Computed values

MACE-MPA-0 (machine-learned potential) run on ScAlTa2O8 (space group Cmmm) finished: VRH shear modulus G = 96.76 GPa, Young's modulus E in the Hill approximation = 248.2 GPa, Poisson's ratio (Hill) = 0.283, vL (polycrystal) = 6.847 km s⁻¹, aggregate shear-wave velocity VS = 3.769 km s⁻¹, Debye temperature derived from elastic moduli = 555.5 K
MACE-MPA-0 (machine-learned potential) run on Co6MoNb (space group No. 123) finished: VRH shear modulus G = 100.5 GPa, Young's modulus E in the Hill approximation = 259.2 GPa, elastic constant C11 = 303.4 GPa, elastic constant C12 = 168.7 GPa, elastic constant C13 = 155.9 GPa, elastic constant C33 = 285.3 GPa